{"compound": "ReVP2", "space_group": "P-3m1", "method": "HSE06", "average volume per atom [Å³ per atom]": 13.2}